Computed values

Compound & Functional & Distance to the nearest Ru atom (at its lowest site) [Å] & Height above the clean surface's outermost atom (at its lowest site) [Å] & Bader charge (at its lowest site) [e] & Magnitude of its Hirshfeld spin moment (at its lowest site) [μB] \\
\hline
Cu adatom on Ru(10-10) & PBEsol & 2.51 & 1.43 & 0.06 & 0.00 \\